Computed values

With DFT-r2SCAN, we obtain for ScCo3Ge2 [P6/mmm] a spectral extent of optical hyperbolicity of 0.00 eV and an average interband dielectric loss factor ε″ over the 800–2500 nm band of 39. Calculations on Pt2Cu3Ga [Pmm2] with DFT-r2SCAN yield a spectral extent of optical hyperbolicity of 0.00 eV and an average interband dielectric loss factor ε″ over the 800–2500 nm band of 30. Calculations on HfCu2Zn10 [Fmmm] with DFT-r2SCAN yield a spectral extent of optical hyperbolicity of 0.00 eV and an average interband dielectric loss factor ε″ over the 800–2500 nm band of 46. Calculations on Ba3Mg7Zn4 [C2/m] with DFT-r2SCAN yield a spectral extent of optical hyperbolicity of 0.00 eV and an average interband dielectric loss factor ε″ over the 800–2500 nm band of 50. Calculations on SrMgCuZn2 [Imm2] with DFT-r2SCAN yield a spectral extent of optical hyperbolicity of 0.00 eV and an average interband dielectric loss factor ε″ over the 800–2500 nm band of 35. Calculations on Ba2Pd4ZnSn3 [P-4m2] with DFT-r2SCAN yield a spectral extent of optical hyperbolicity of 0.00 eV and an average interband dielectric loss factor ε″ over the 800–2500 nm band of 35. Calculations on Fe4Ni3Si [Immm] with DFT-r2SCAN yield a spectral extent of optical hyperbolicity of 0.00 eV and an average interband dielectric loss factor ε″ over the 800–2500 nm band of 37. With DFT-r2SCAN, we obtain for AgGa8Al5 [I-4] a spectral extent of optical hyperbolicity of 0.00 eV and an average interband dielectric loss factor ε″ over the 800–2500 nm band of 105.